Simulation summary

| Crystal | Space group | Functional | Result |
|---|---|---|---|
| LuOF | R-3m, #166 | HSE06+D3 | volume 13.5 Å³ per atom |
| I2O5 | Cc, #9 | hybrid DFT (HSE06) | calculated least direct gap 3.83 eV |
| Sr2CrRuO6 | Cmc21, #36 | r2SCAN+U | volume 12.4 Å³ per atom |
| LaAgZnAs2 | P3m1, #156 | hybrid DFT (HSE06) | calculated band gap 0.76 eV |